Relaxed structures from a DFT study of a Ga vacancy near the interface of pseudomorphic Al0.25Ga0.75N on GaN(0001)

They can include metastable forms and reference structures, such as a clean host or a free molecule. Learned potentials proposed many of the starting structures, and made any amorphous part.

A periodic cell (Al20Ga139N160, charge -2, net moment 1 μB), relaxed in HSE06:
319
Lattice="12.7344 0 0 0 11.0283 0 0 0 25.7721" pbc="T T T"
N 3.186 1.821 0.688
N 6.366 1.843 0.724
N 9.546 1.839 0.677
N 12.728 1.826 0.725
N 4.786 4.597 0.73
N 7.954 4.596 0.726
N 11.141 4.594 0.721
N 3.193 7.364 0.722
N 6.368 7.353 0.679
N 9.548 7.352 0.723
N 12.728 7.358 0.677
N 1.592 10.104 0.721
N 4.779 10.11 0.728
N 7.959 10.109 0.723
N 11.131 10.105 0.73
N 1.607 4.581 0.9
Ga 1.585 0.921 1.337
Ga 4.769 0.922 1.344
Ga 7.965 0.925 1.335
Ga 11.14 0.923 1.332
Ga 0.036 3.69 1.306
Ga 3.158 3.682 1.326
Ga 9.562 3.677 1.329
Ga 1.59 6.393 1.282
Ga 4.768 6.439 1.339
Ga 7.955 6.436 1.337
Ga 11.159 6.428 1.327
Ga 3.179 9.184 1.345
Ga 6.366 9.184 1.339
Ga 12.733 9.174 1.331
Ga 6.366 3.68 1.355
Ga 9.551 9.185 1.351
N 1.594 0.917 3.307
N 4.779 0.915 3.308
N 7.96 0.918 3.302
N 11.134 0.915 3.303
N 3.214 3.655 3.328
N 6.373 3.675 3.315
N 9.546 3.673 3.301
N 12.712 3.661 3.322
N 4.779 6.434 3.307
N 7.956 6.434 3.304
N 11.142 6.434 3.302
N 1.591 6.46 3.31
N 3.187 9.195 3.311
N 6.369 9.186 3.304
N 9.546 9.187 3.312
N 12.73 9.192 3.303
Ga 3.185 1.836 3.936
Ga 6.367 1.837 3.93
Ga 9.552 1.84 3.928
Ga 12.73 1.84 3.924
Ga 1.593 4.595 3.853
Ga 4.776 4.592 3.934
Ga 7.963 4.594 3.928
Ga 11.146 4.591 3.921
Ga 6.366 7.349 3.933
Ga 9.554 7.347 3.926
Ga 0.006 7.351 3.924
Ga 3.176 7.351 3.924
Ga 1.589 10.108 3.924
Ga 4.776 10.107 3.929
Ga 7.958 10.109 3.928
Ga 11.143 10.109 3.925
N -0.001 1.831 5.896
N 3.184 1.83 5.903
N 6.368 1.837 5.896
N 9.549 1.838 5.894
N 1.593 4.594 5.868
N 4.781 4.597 5.902
N 7.96 4.595 5.895
N 11.138 4.596 5.895
N 3.188 7.354 5.896
N 6.369 7.353 5.897
N 9.549 7.352 5.893
N 12.73 7.353 5.896
N 1.591 10.106 5.894
N 4.777 10.108 5.896
N 7.958 10.11 5.894
N 11.141 10.108 5.893
Ga 1.59 0.916 6.519
Ga 4.775 0.918 6.522
Ga 7.959 0.919 6.52
Ga 11.143 0.918 6.518
Ga 0.006 3.679 6.499
Ga 3.177 3.679 6.503
Ga 6.368 3.676 6.522
Ga 9.552 3.677 6.519
Ga 1.592 6.425 6.5
Ga 4.775 6.434 6.52
Ga 7.96 6.432 6.52
Ga 11.142 6.432 6.516
Ga -0.001 9.188 6.517
Ga 3.183 9.188 6.518
Ga 6.367 9.19 6.521
Ga 9.551 9.189 6.518
N 1.591 0.917 8.482
N 4.777 0.918 8.484
N 7.958 0.918 8.482
N 11.141 0.918 8.481
N 0 3.676 8.475
N 3.183 3.676 8.474
N 6.368 3.675 8.486
N 9.549 3.675 8.482
N 1.592 6.432 8.473
N 4.776 6.433 8.483
N 7.959 6.432 8.482
N 11.14 6.433 8.481
N -0.001 9.191 8.481
N 3.183 9.191 8.485
N 6.367 9.19 8.483
N 9.549 9.19 8.484
Ga -0.001 1.839 9.106
Ga 3.183 1.84 9.105
Ga 6.367 1.836 9.114
Ga 9.55 1.837 9.11
Ga 1.592 4.595 9.103
Ga 4.772 4.594 9.108
Ga 7.96 4.595 9.113
Ga 11.143 4.594 9.106
Ga 3.181 7.349 9.107
Ga 0.001 7.35 9.103
Ga 6.367 7.351 9.111
Ga 9.551 7.35 9.112
Ga 1.59 10.109 9.111
Ga 4.776 10.109 9.113
Ga 7.958 10.109 9.113
Ga 11.143 10.109 9.111
N -0.001 1.835 11.068
N 3.183 1.838 11.064
N 6.367 1.835 11.073
N 9.549 1.838 11.066
N 1.593 4.596 11.066
N 4.772 4.596 11.07
N 7.96 4.596 11.072
N 11.139 4.596 11.068
N 3.183 7.349 11.069
N 9.55 7.35 11.072
N -0.001 7.352 11.062
N 6.367 7.352 11.067
N 1.589 10.11 11.071
N 4.777 10.11 11.072
N 7.956 10.111 11.072
N 11.143 10.11 11.071
Ga 1.593 0.921 11.705
Ga 4.772 0.92 11.708
Ga 7.96 0.92 11.71
Ga 11.14 0.92 11.707
Ga -0.001 3.676 11.693
Ga 3.182 3.674 11.705
Ga 6.366 3.676 11.697
Ga 9.55 3.674 11.707
Ga 1.589 6.433 11.704
Ga 4.776 6.434 11.707
Ga 7.956 6.434 11.709
Ga 11.144 6.434 11.705
Ga -0.001 9.187 11.706
Ga 3.183 9.189 11.695
Ga 6.366 9.188 11.71
Ga 9.55 9.19 11.697
N 6.366 3.676 13.644
N 12.733 3.676 13.64
N 3.183 9.19 13.642
N 9.549 9.191 13.643
N 1.621 0.937 13.665
N 4.744 0.936 13.668
N 7.987 0.936 13.668
N 11.111 0.936 13.666
N 3.182 3.641 13.665
N 9.549 3.641 13.666
N 1.56 6.451 13.663
N 4.805 6.45 13.666
N 7.927 6.45 13.667
N 11.171 6.451 13.665
N 6.366 9.156 13.669
N 12.732 9.156 13.664
Al 3.182 1.838 14.272
Ga 6.366 1.84 14.29
Al 9.549 1.838 14.274
Ga 12.733 1.84 14.286
Ga 1.589 4.594 14.285
Ga 4.775 4.594 14.288
Ga 7.956 4.594 14.289
Ga 11.143 4.594 14.286
Al -0.001 7.352 14.271
Ga 3.182 7.354 14.286
Al 6.366 7.352 14.274
Ga 9.549 7.354 14.288
Ga 1.592 10.108 14.285
Ga 4.772 10.108 14.289
Ga 7.959 10.109 14.291
Ga 11.139 10.108 14.288
N 3.183 1.838 16.162
N 9.548 1.838 16.163
N 6.366 1.873 16.241
N 12.732 1.872 16.235
N 1.56 4.578 16.234
N 4.804 4.577 16.238
N 7.926 4.579 16.239
N 11.17 4.578 16.235
N 3.183 7.388 16.235
N 6.367 7.354 16.164
N 9.547 7.389 16.238
N 12.733 7.354 16.159
N 1.621 10.091 16.234
N 4.744 10.092 16.239
N 7.987 10.093 16.242
N 11.11 10.091 16.237
Ga 1.597 0.921 16.849
Al 6.366 3.677 16.848
Al 12.732 3.676 16.844
Ga 1.582 6.438 16.85
Ga 11.148 6.439 16.848
Al 3.181 9.191 16.846
Al 9.55 9.191 16.85
Ga 4.766 0.924 16.853
Ga 7.966 0.925 16.857
Ga 11.133 0.923 16.853
Ga 3.18 3.668 16.852
Ga 9.549 3.668 16.852
Ga 4.781 6.439 16.85
Ga 7.95 6.438 16.855
Ga 6.365 9.182 16.855
Ga 12.733 9.182 16.852
N 6.366 3.676 18.733
N 12.731 3.676 18.723
N 3.181 9.192 18.729
N 9.548 9.192 18.735
N 1.624 0.934 18.792
N 4.742 0.938 18.801
N 7.989 0.94 18.807
N 11.105 0.938 18.797
N 3.18 3.639 18.798
N 9.546 3.638 18.797
N 1.556 6.454 18.791
N 4.809 6.454 18.794
N 7.925 6.452 18.803
N 11.171 6.455 18.789
N 6.365 9.154 18.804
N 12.732 9.155 18.797
Ga 0 1.846 19.415
Al 3.178 1.836 19.41
Ga 6.364 1.849 19.423
Al 9.552 1.841 19.422
Ga 1.575 4.596 19.423
Ga 4.78 4.595 19.413
Ga 7.952 4.591 19.424
Ga 11.148 4.594 19.415
Ga 3.179 7.36 19.421
Al 6.365 7.352 19.417
Ga 9.552 7.36 19.422
Al 12.731 7.352 19.414
Ga 1.596 10.103 19.424
Ga 4.762 10.104 19.421
Ga 7.966 10.107 19.422
Ga 11.136 10.107 19.426
N 3.177 1.833 21.288
N 9.551 1.843 21.303
N 0.003 1.861 21.344
N 11.166 4.587 21.344
N 6.367 7.355 21.3
N 12.721 7.353 21.28
N 6.362 1.88 21.373
N 1.55 4.579 21.358
N 4.804 4.582 21.357
N 7.923 4.578 21.371
N 3.192 7.391 21.35
N 9.544 7.393 21.368
N 1.621 10.083 21.37
N 4.74 10.094 21.369
N 7.988 10.096 21.372
N 11.105 10.092 21.369
Ga 3.152 3.681 21.946
Ga 1.59 0.921 21.985
Ga 4.756 0.927 21.985
Ga 7.969 0.932 21.986
Ga 11.143 0.931 21.999
Al 6.359 3.684 21.984
Ga 9.565 3.676 21.999
Al 12.726 3.671 22.018
Ga 1.576 6.437 22.044
Ga 4.772 6.443 21.98
Ga 7.95 6.439 21.984
Ga 11.157 6.435 21.984
Al 3.178 9.18 21.993
Ga 6.363 9.184 21.982
Al 9.551 9.191 21.985
Ga 12.73 9.164 21.995
N 12.584 3.572 23.802
N 1.616 0.923 23.935
N 4.748 0.937 23.938
N 7.984 0.943 23.939
N 11.079 0.911 23.942
N 3.408 3.501 23.85
N 9.519 3.647 23.942
N 6.363 3.686 23.875
N 4.815 6.468 23.932
N 7.918 6.458 23.937
N 11.168 6.457 23.931
N 1.559 6.639 23.882
N 3.207 9.222 23.876
N 6.37 9.155 23.935
N 9.534 9.182 23.874
N 12.699 9.174 23.942
Ga 6.362 1.855 24.538
Al 9.554 1.85 24.54
Ga 12.726 1.881 24.529
Ga 7.956 4.598 24.54
Ga 11.209 4.577 24.525
Al 0.027 7.337 24.533
Ga 3.141 7.345 24.526
Ga 9.559 7.347 24.535
Al 6.364 7.359 24.547
Ga 1.584 10.088 24.528
Ga 4.773 10.106 24.542
Ga 7.964 10.11 24.537
Ga 11.123 10.108 24.541
Al 3.162 1.782 24.575
Ga 4.792 4.636 24.563

A periodic cell (Al20Ga139N160, charge -3), relaxed in HSE06:
319
Lattice="12.7344 0 0 0 11.0283 0 0 0 25.7721" pbc="T T T"
N 3.19 1.819 0.681
N 6.368 1.842 0.724
N 9.547 1.841 0.681
N 12.729 1.828 0.726
N 4.787 4.596 0.724
N 7.955 4.597 0.734
N 11.134 4.597 0.727
N 3.191 7.362 0.724
N 6.369 7.351 0.683
N 9.546 7.354 0.728
N 12.721 7.365 0.681
N 1.592 10.105 0.724
N 4.781 10.104 0.734
N 7.959 10.109 0.727
N 11.129 10.108 0.734
N 1.588 4.593 0.988
Ga 1.596 0.927 1.322
Ga 4.766 0.923 1.33
Ga 7.962 0.927 1.329
Ga 11.143 0.927 1.328
Ga 0.023 3.687 1.311
Ga 3.157 3.682 1.284
Ga 6.358 3.682 1.342
Ga 9.557 3.679 1.328
Ga 1.585 6.407 1.285
Ga 4.766 6.428 1.325
Ga 7.953 6.434 1.335
Ga 11.157 6.43 1.327
Ga 3.181 9.182 1.339
Ga 6.365 9.18 1.336
Ga 9.55 9.188 1.349
Ga 12.733 9.181 1.328
N 1.593 0.918 3.305
N 4.781 0.914 3.306
N 7.96 0.919 3.303
N 11.132 0.915 3.305
N 3.217 3.653 3.321
N 6.373 3.675 3.314
N 9.543 3.674 3.306
N 12.699 3.656 3.334
N 4.778 6.435 3.307
N 7.956 6.435 3.308
N 11.141 6.436 3.307
N 1.588 6.475 3.321
N 3.187 9.197 3.313
N 6.37 9.185 3.308
N 9.546 9.188 3.316
N 12.728 9.196 3.306
Ga 1.593 4.596 3.809
Ga 3.186 1.839 3.924
Ga 6.365 1.839 3.921
Ga 9.551 1.84 3.924
Ga 12.73 1.837 3.921
Ga 4.772 4.59 3.921
Ga 7.959 4.594 3.923
Ga 11.141 4.592 3.923
Ga 6.363 7.348 3.927
Ga 9.552 7.348 3.924
Ga 0.003 7.356 3.925
Ga 3.178 7.354 3.92
Ga 1.59 10.112 3.918
Ga 4.776 10.109 3.922
Ga 7.957 10.11 3.924
Ga 11.141 10.111 3.922
N 3.184 1.83 5.9
N 6.367 1.838 5.894
N 9.549 1.838 5.896
N 12.732 1.83 5.899
N 1.591 4.595 5.856
N 4.78 4.598 5.899
N 7.958 4.595 5.896
N 11.135 4.598 5.9
N 3.189 7.355 5.899
N 6.368 7.353 5.898
N 9.547 7.353 5.896
N 12.727 7.356 5.901
N 1.591 10.107 5.894
N 4.777 10.109 5.895
N 7.957 10.11 5.895
N 11.139 10.109 5.895
Ga 1.591 0.916 6.513
Ga 4.774 0.919 6.515
Ga 7.957 0.92 6.516
Ga 11.142 0.919 6.515
Ga 0.009 3.681 6.488
Ga 3.173 3.681 6.489
Ga 6.365 3.677 6.515
Ga 9.55 3.677 6.516
Ga 1.591 6.422 6.489
Ga 4.774 6.433 6.515
Ga 7.958 6.432 6.516
Ga 11.141 6.433 6.515
Ga -0.001 9.19 6.514
Ga 3.182 9.189 6.514
Ga 6.366 9.19 6.516
Ga 9.55 9.19 6.516
N 1.59 0.918 8.481
N 4.776 0.918 8.482
N 7.957 0.918 8.481
N 11.14 0.918 8.482
N -0.001 3.676 8.471
N 3.182 3.676 8.469
N 6.367 3.675 8.485
N 9.548 3.675 8.482
N 1.591 6.432 8.469
N 4.776 6.433 8.482
N 7.958 6.433 8.482
N 11.139 6.434 8.482
N 3.183 9.191 8.484
N 6.367 9.19 8.482
N 9.549 9.19 8.484
N 12.733 9.192 8.481
Ga -0.001 1.84 9.102
Ga 3.182 1.841 9.099
Ga 6.366 1.836 9.11
Ga 9.55 1.838 9.107
Ga 1.592 4.595 9.097
Ga 4.77 4.594 9.102
Ga 7.959 4.595 9.11
Ga 11.143 4.594 9.102
Ga 3.18 7.349 9.102
Ga 0.002 7.35 9.099
Ga 6.366 7.352 9.107
Ga 9.55 7.35 9.11
Ga 1.59 10.11 9.108
Ga 4.775 10.11 9.109
Ga 7.957 10.11 9.11
Ga 11.143 10.11 9.109
N 3.183 1.838 11.06
N 6.367 1.835 11.07
N 9.549 1.837 11.065
N 12.733 1.835 11.065
N 1.593 4.596 11.062
N 4.772 4.596 11.066
N 7.96 4.596 11.071
N 11.139 4.596 11.066
N 3.182 7.349 11.065
N 9.549 7.35 11.071
N -0.001 7.352 11.06
N 6.367 7.353 11.065
N 1.588 10.11 11.069
N 4.777 10.11 11.07
N 7.955 10.111 11.071
N 11.143 10.11 11.07
Ga 1.593 0.921 11.703
Ga 4.771 0.92 11.706
Ga 7.96 0.92 11.709
Ga 11.14 0.92 11.706
Ga 0 3.676 11.691
Ga 3.182 3.674 11.702
Ga 6.365 3.676 11.695
Ga 9.55 3.674 11.706
Ga 1.589 6.433 11.702
Ga 4.775 6.433 11.704
Ga 7.956 6.434 11.708
Ga 11.144 6.434 11.704
Ga -0.001 9.187 11.705
Ga 3.182 9.189 11.693
Ga 6.366 9.188 11.709
Ga 9.55 9.19 11.697
N 6.366 3.675 13.64
N 12.733 3.676 13.636
N 3.183 9.19 13.638
N 9.549 9.191 13.642
N 1.621 0.936 13.661
N 4.745 0.936 13.664
N 7.988 0.936 13.666
N 11.111 0.936 13.664
N 3.183 3.641 13.66
N 9.549 3.641 13.664
N 1.56 6.45 13.66
N 4.805 6.45 13.662
N 7.928 6.45 13.665
N 11.171 6.451 13.662
N 6.367 9.155 13.666
N 12.732 9.155 13.662
Ga -0.001 1.84 14.287
Al 3.183 1.838 14.272
Ga 6.366 1.84 14.291
Al 9.55 1.838 14.275
Ga 1.589 4.594 14.286
Ga 4.776 4.594 14.288
Ga 7.956 4.594 14.29
Ga 11.144 4.594 14.287
Al 0 7.352 14.272
Ga 3.182 7.354 14.287
Al 6.366 7.352 14.275
Ga 9.55 7.354 14.29
Ga 1.593 10.108 14.286
Ga 4.772 10.108 14.29
Ga 7.96 10.108 14.293
Ga 11.14 10.108 14.29
N 3.184 1.837 16.157
N 9.549 1.837 16.162
N 6.367 1.873 16.238
N 12.733 1.872 16.233
N 1.56 4.577 16.229
N 4.805 4.577 16.233
N 7.927 4.578 16.237
N 11.171 4.577 16.233
N -0.001 7.353 16.157
N 3.183 7.387 16.233
N 6.367 7.353 16.162
N 9.548 7.389 16.236
N 1.621 10.09 16.232
N 4.744 10.091 16.237
N 7.988 10.093 16.241
N 11.111 10.091 16.236
Al 0.001 3.676 16.848
Ga 1.599 0.921 16.854
Ga 4.766 0.923 16.858
Ga 7.966 0.925 16.862
Ga 11.134 0.923 16.858
Ga 3.181 3.667 16.856
Al 6.365 3.676 16.852
Ga 9.55 3.667 16.857
Ga 1.583 6.436 16.856
Ga 4.782 6.437 16.855
Ga 7.95 6.437 16.859
Ga 11.15 6.438 16.852
Ga 0 9.181 16.857
Al 3.182 9.189 16.851
Ga 6.365 9.181 16.86
Al 9.55 9.191 16.854
N -0.001 3.675 18.722
N 6.367 3.675 18.73
N 3.182 9.191 18.728
N 9.549 9.191 18.735
N 1.625 0.932 18.79
N 4.744 0.937 18.799
N 7.99 0.94 18.807
N 11.106 0.937 18.798
N 3.183 3.637 18.791
N 9.548 3.637 18.797
N 1.558 6.452 18.791
N 4.809 6.453 18.791
N 7.926 6.452 18.802
N 11.172 6.455 18.789
N 6.366 9.153 18.804
N 12.733 9.154 18.797
Ga 0.003 1.846 19.422
Al 3.18 1.839 19.422
Ga 6.362 1.85 19.433
Al 9.553 1.841 19.428
Ga 1.584 4.591 19.442
Ga 4.777 4.591 19.43
Ga 7.95 4.588 19.431
Ga 11.152 4.593 19.422
Al 0 7.35 19.421
Al 6.364 7.35 19.423
Ga 3.181 7.357 19.43
Ga 9.553 7.359 19.428
Ga 1.599 10.103 19.432
Ga 4.762 10.105 19.431
Ga 7.965 10.106 19.43
Ga 11.138 10.106 19.433
N 3.178 1.824 21.284
N 9.553 1.843 21.306
N 0.006 1.86 21.346
N 11.167 4.588 21.345
N 6.37 7.355 21.3
N 12.721 7.352 21.282
N 6.363 1.878 21.376
N 1.556 4.574 21.36
N 4.811 4.584 21.353
N 7.927 4.576 21.371
N 3.193 7.387 21.352
N 9.545 7.393 21.37
N 1.622 10.079 21.373
N 4.742 10.089 21.371
N 7.989 10.096 21.375
N 11.107 10.092 21.372
Ga 1.601 0.924 21.992
Ga 4.749 0.932 22.004
Ga 7.967 0.934 21.994
Ga 11.149 0.935 22.007
Al 0.003 3.675 22.025
Al 6.353 3.685 22
Ga 9.568 3.677 22.008
Ga 4.773 6.431 21.989
Ga 7.949 6.436 21.989
Ga 11.16 6.434 21.989
Ga 0 9.162 22.002
Al 3.18 9.173 22
Ga 6.362 9.18 21.989
Al 9.552 9.192 21.989
Ga 3.163 3.67 22.055
Ga 1.579 6.418 22.054
N 12.561 3.572 23.801
N 1.628 0.923 23.937
N 4.767 0.898 23.947
N 7.991 0.941 23.943
N 11.084 0.915 23.947
N 3.357 3.521 23.884
N 9.523 3.65 23.949
N 6.396 3.689 23.88
N 4.817 6.457 23.935
N 7.923 6.457 23.94
N 11.166 6.462 23.935
N 1.546 6.66 23.884
N 6.378 9.139 23.94
N 3.209 9.212 23.881
N 9.537 9.184 23.877
N 12.698 9.183 23.947
Ga 0.015 1.89 24.524
Al 3.19 1.856 24.533
Ga 6.353 1.86 24.527
Al 9.558 1.853 24.54
Ga 4.731 4.575 24.521
Ga 7.954 4.593 24.541
Ga 11.203 4.579 24.526
Al 0.022 7.348 24.535
Ga 3.145 7.328 24.521
Al 6.359 7.341 24.546
Ga 9.556 7.349 24.536
Ga 1.595 10.096 24.525
Ga 4.778 10.096 24.542
Ga 7.961 10.109 24.536
Ga 11.124 10.115 24.541
